## ordered Ga0.8In0.2N (No. 166)
MACE-MPA-0 (machine-learned potential) results
elastic constant C44: 91.44 GPa
Poisson's ratio (Hill average): 0.278
longitudinal speed of sound in a polycrystal: 6.671 km/s
transverse speed of sound in a polycrystal: 3.698 km/s
elastic Debye temperature: 562.9 K

## LuNaO2 (No. 141)
MACE-MPA-0 (machine-learned potential) results
volume: 13.0 Å³/atom

## Ag2W3O9 (P-3m1)
PBEsol results
density: 8.734 g/cm³
mean distance to the nearest neighbour: 2.041 Å
lattice constant a: 5.470 Å
lattice constant c: 6.686 Å
mean distance from the Ag site to its 12 nearest neighbours: 2.731 Å

## ordered Ge0.25Si0.75 (No. 156), (10-10)-plane biaxial strain: +2%
GFN1-xTB (tight binding) results
computed band gap: 0.22 eV